Calculated properties

monoclinic HfO2 (#14), niobium-on-hafnium substitution adjacent to a strontium-on-hafnium substitution (NbHf–SrHf), charge 0, spin 1/2, about C1 symmetry, nucleus: O with 1 O at 2.08 Å and 4 Hf at 2.19 to 2.46 Å, 2.08 Å from the atom with the most spin by DD-PBE0 on HSE06 geometries (remark: this charge is never the stable one) → isotropic part of the ¹⁷O hyperfine tensor -77.3 MHz, anisotropic ¹⁷O hyperfine coupling constant b (A∥ = a + 2b) -69.4 MHz, ¹⁷O NQCC -6.43 MHz, integrated spin magnetization in the atom's Voronoi volume 0.424 electrons
baddeleyite (ZrO2), germanium-on-zirconium substitution adjacent to a missing oxygen atom (GeZr–VO), charge +1, spin 1/2, on the O site with 3 Zr at a mean 2.09 Å, about C1 symmetry, nucleus: O with 1 Ge at 2.09 Å and 3 Zr at 2.15 to 2.29 Å, 2.09 Å from the atom with the most spin by HSE06 (remark: this charge is never the stable one) → isotropic part of the ¹⁷O hyperfine tensor -76.2 MHz, anisotropic ¹⁷O hyperfine coupling constant b (A∥ = a + 2b) -15.7 MHz, ¹⁷O NQCC -2.77 MHz, EFG asymmetry (V_xx − V_yy)/V_zz 0.36, integrated spin magnetization in the atom's Voronoi volume 0.102 electrons, net s-electron spin within the atom's projector augmented-wave sphere 0.009 electrons